r²SCAN run on Cs3PdPb4 [Pmmn] finished: mean atomic volume = 44.9 Å^3/atom
r²SCAN run on AuTaO4 [C2/c] finished: mean atomic volume = 13.5 Å^3/atom
r2SCAN+rVV10 run on In2GeTe [I-42d], (112) surface (remark: may be polar) finished: surface energy γ = 0.69 J m⁻²
a learned potential, on a structure that the potential relaxed and DFT didn't run on hexagonal MgPtGa intermetallic [P63/mmc, no. 194] finished: MLIP-relaxed volume (no DFT relaxation) = 15.93 Å^3/atom, MLIP formation energy (MLIP-relaxed structure, no DFT relaxation) = -0.672 eV/atom, machine-learned force field energy above the hull of competing phases (MLFF-optimised geometry, not optimised by DFT) = 50 meV per atom
r²SCAN run on rhombohedral Mo2SiO5 [R32, no. 155] finished: density = 5.24 g cm⁻³, energy above the lowest-energy combination of other phases = 40 meV per atom, cohesive energy of the solid = 6.05 eV/atom
r2SCAN+rVV10 run on tetragonal La2Th3 intermetallic [I4/mmm, no. 139] finished: mean atomic volume = 32.5 Å^3/atom
r2SCAN+rVV10 run on FeBSe3 [Pnnm] finished: mean atomic volume = 15.7 Å^3/atom
r2SCAN+U run on tetragonal mercury iron molybdenum oxide (HgFeMoO4) [I-4m2, no. 119] finished: formation energy from the elements = -1.50 eV/atom
r2SCAN+rVV10 run on trigonal MoBiSbSe5 [P3, no. 143] finished: mean atomic volume = 26.0 Å^3/atom
r²SCAN run on rhombohedral magnesium zinc oxide (Mg2ZnO3) [R3m, no. 160] finished: density = 3.80 g cm⁻³, energy above the lowest-energy combination of other phases = 79 meV per atom, cohesive energy of the solid = 4.68 eV/atom
r2SCAN+U run on tetragonal zinc cobalt manganese oxide (ZnCoMn2O4) [I-42m, no. 121] finished: magnetization allowing for noncollinear spins = 0.01 T, net magnetic moment per magnetic atom with unconstrained spin directions = 0.02 μB
r²SCAN run on YFeAl2 [Cmcm] finished: formation energy from the elements = -0.33 eV/atom
r²SCAN run on Mn2AlGe2 [C2/m] finished: density = 5.81 g cm⁻³, energy above the lowest-energy combination of other phases = 109 meV per atom, cohesive energy of the solid = 3.64 eV/atom, density of states at the Fermi level = 0.35 per eV per atom
r2SCANh run on cubic Re2Ti2SrBa3O12 [Pn-3m, no. 224] finished: net spin moment = 0.00 μB per atom
r²SCAN run on hexagonal titanium niobium telluride (TiNb4Te8) [P63/mmc, no. 194], (0001)-oriented surface finished: surface energy γ = 0.48 J m⁻²
r2SCAN+rVV10 run on orthorhombic manganese vanadium sulfide (Mn2VS3) [Pbcm, no. 57] finished: theoretical VBM–CBM gap = 0.73 eV
r2SCAN+rVV10 run on orthorhombic copper gallium rhodium sulfide (CuGa2RhS5) [Cmcm, no. 63] finished: mean atomic volume = 19.5 Å^3/atom
r²SCAN run on Ba3V4Ag3 [P-1] finished: formation energy from the elements = -0.09 eV/atom
r2SCAN+rVV10 run on orthorhombic ordered In0.25Ga0.75Sb [Pmn21, no. 31] finished: formation energy from the elements = -0.19 eV/atom
r2SCAN+rVV10 run on tetragonal cobalt indium iridium sulfide (CoInIrS4) [I-42d, no. 122] (remark: the magnetic order is undecided) finished: largest site-resolved magnetic moment = 2.31 μB, saturation magnetic polarisation Js = 0.07 T, min(E_non-FM) − EFM = -21 meV per magnetic atom
r²SCAN run on Ti3W5Ru2 [P4/mmm], (103) surface finished: surface energy γ = 3.37 J m⁻²
r²SCAN run on tetragonal scandium molybdenum nitride (Sc4MoN4) [I4/mmm, no. 139] finished: formation energy from the elements = -1.75 eV/atom
r2SCANh run on monoclinic sodium rhenium oxide (Na5ReO6) [C2/m, no. 12] finished: theoretical VBM–CBM gap = 3.57 eV
r2SCAN+rVV10 run on monoclinic platinum copper tin germanide (Pt3CuSnGe3) [Pm, no. 6] finished: mean atomic volume = 16.8 Å^3/atom
r2SCAN+U run on triclinic copper cobalt fluoride (CuCoF3) [P-1, no. 2] finished: mean atomic volume = 11.6 Å^3/atom
r2SCAN+U run on LiCrB2O5(OH) [P-1] finished: compression modulus = 131 GPa
r2SCAN+rVV10 run on tetragonal ordered Mg0.125Hg0.875Te [P-4m2, no. 115] finished: mean atomic volume = 34.6 Å^3/atom
HSE06 run on Be2Sc3O2N3 [Cmc21] finished: theoretical minimum vertical gap between the valence and conduction bands = 1.47 eV
r²SCAN run on Au2TaF3 [C2/m] finished: formation energy from the elements = -1.96 eV/atom
DD-RSH-CAM, as a correction to r2SCAN run on orthorhombic iridium tungsten oxide (Ir2WO6) [Pna21, no. 33], (1 1 0)-oriented surface, against: water finished: ionisation energy (DD-RSH-CAM) = 5.74 eV, electron affinity (EA) from the DD-RSH-CAM hybrid functional = 4.56 eV
r²SCAN run on tetragonal K2BaO4 [I4/mmm, no. 139] finished: formation energy from the elements = -0.41 eV/atom
HSE06 run on hexagonal Rb3SeS2 [P-62m, no. 189] finished: theoretical VBM–CBM gap = 2.12 eV